DFT results

## hydroxylated wurtzite ZnO(0001), with 5.6 bridging OH per nm², surface Zn atom (bonded to 4 O, and to I of the adsorbate; 1.1 Å below the adsorbate-free surface's top heavy atom) beside the adsorbed product of the step O-H* + SnI4 → O-SnI3* + HI, coverage 0.92 per nm²
r2SCAN+rVV10 results
remark: the slab has an unscreened polarization field; the product may have lower forms
smallest bond length d(Zn–O): 1.99 Å
distance from Zn to its farthest bonded O neighbor: 2.21 Å
zinc–iodine bond distance to the adsorbate: 2.89 Å